First-principles data

AgCdAlTe3 (space group C222_1, no. 20) by r²SCAN -> calculated density 5.42 g cm⁻³, energy relative to competing phases 5 meV atom⁻¹, cohesive energy Ec 2.87 eV/atom
PtGa2V2Te7 (space group R3m) by r2SCAN+D4 -> calculated density 6.66 g cm⁻³, energy relative to competing phases 31 meV atom⁻¹